Computed values

- 2H-AlN, Hf(Al)–Hf(Al) pair, charge state +1, total spin 1/2, point group approx. Cs: DD-PBE0 on HSE06 geometries combined contribution of all aluminum atoms to the net spin magnetisation 0.15 electrons, combined contribution of all hafnium atoms to the net spin magnetisation 0.55 electrons, combined contribution of all nitrogen atoms to the net spin magnetisation 0.30 electrons
- alpha-Al₂O₃ in R3̄c, no. 167, Oᵢ–Y(Al) pair, q = +2, S = 1, approximate C1 symmetry: r2SCAN on HSE06 geometries combined contribution of all aluminum atoms to the net spin magnetisation -0.01 electrons, combined contribution of all oxygen atoms to the net spin magnetisation 2.00 electrons, combined contribution of all yttrium atoms to the net spin magnetisation 0.01 electrons
- cubic diamond (C), Be(C)–Al(C) pair, charge state 0, total spin 1/2, point group approx. Cs: hybrid DFT (HSE06) combined contribution of all aluminum atoms to the net spin magnetisation 0.05 electrons, combined contribution of all beryllium atoms to the net spin magnetisation 0.01 electrons, combined contribution of all carbon atoms to the net spin magnetisation 0.94 electrons
- bixbyite Y₂O₃, N(O)–Al(Y) pair, charge state 0, total spin 1/2, Y site with CN = 6 (avg. Y–O 2.28 Å), point group ≈ C1: hybrid DFT (HSE06) combined contribution of all aluminum atoms to the net spin magnetisation -0.01 electrons, combined contribution of all nitrogen atoms to the net spin magnetisation 0.87 electrons, combined contribution of all oxygen atoms to the net spin magnetisation 0.11 electrons, combined contribution of all yttrium atoms to the net spin magnetisation 0.02 electrons